Formula & Space group & Case & Functional & Result \\
\hline
Y$_2$GaAg & Fm-3m, No. 225 & - & r2SCAN+SOC & DOS near E$_F$ (about ±0.2 eV) 0.605 states/eV per atom; ⟨v$_F$⟩ 3.292 10⁵ m/s \\
ScCo$_2$BSi & I4mm, No. 107 & - & TM & DOS near E$_F$ (about ±0.2 eV) 0.380 states/eV per atom \\
phi-AgIn2 & I4/mcm & - & LAK & DOS near E$_F$ (about ±0.2 eV) 0.376 states/eV per atom \\
RuAu$_3$ & Cmmm, No. 65 & at the lattice parameters of RuRh$_3$ & r²SCAN & DOS near E$_F$ (about ±0.2 eV) 0.748 states/eV per atom; ⟨v$_F$⟩ 4.092 10⁵ m/s; orientationally averaged unscreened plasma frequency 6.215 eV; direction-averaged ρλ 7.550 10⁻¹⁶ Ω m² \\
Cu2ZrP2 & P-3m1 & +1.5% uniaxial strain along [0001] & r²SCAN & DOS near E$_F$ (about ±0.2 eV) 0.132 states/eV per atom; E(ε) − E(0) 2.170 meV atom⁻¹; stress along the uniaxial loading direction (positive for tension) 2.919 GPa \\
Ca$_6$PtAg & Amm2, No. 38 & uniaxial [010] strain of +2.25%, laterally clamped & HSE12+SOC & DOS near E$_F$ (about ±0.2 eV) 0.541 states/eV per atom; E(ε) − E(0) 2.381 meV atom⁻¹; stress along the uniaxial loading direction (positive for tension) 0.967 GPa \\
CoNiAl$_2$ & Cm, No. 8 & at the lattice parameters of PtNiAl$_2$ & TPSS & DOS near E$_F$ (about ±0.2 eV) 0.743 states/eV per atom; ⟨v$_F$⟩ 2.774 10⁵ m/s; spin polarization P close to the Fermi level -37.86 %; maximum site-projected spin moment 0.693 Bohr magnetons \\
CaLa$_2$Se$_3$ & P-3m1, No. 164 & at the lattice parameters of BaLa$_2$Se$_3$ & HSE06 & DOS near E$_F$ (about ±0.2 eV) 0.267 states/eV per atom \\
AgCuAl$_2$ & Cm, No. 8 & - & vdW-DF3-opt2 & DOS near E$_F$ (about ±0.2 eV) 0.329 states/eV per atom; ⟨v$_F$⟩ 9.340 10⁵ m/s \\
HfTiN$_2$ & Pmma, No. 51 & at the lattice parameters of HfMoN$_2$ & HSE06 & DOS near E$_F$ (about ±0.2 eV) 0.303 states/eV per atom \\
HfZrTi2As2 & I4mm & at 2.5 GPa & GGA-PBEsol & DOS near E$_F$ (about ±0.2 eV) 0.493 states/eV per atom \\
Co$_2$NiCdN & P4/mmm, No. 123 & at the lattice parameters of Co$_2$NiZnN & SCAN & DOS near E$_F$ (about ±0.2 eV) 0.403 states/eV per atom; spin polarization P close to the Fermi level -59.79 %; maximum site-projected spin moment 1.384 Bohr magnetons \\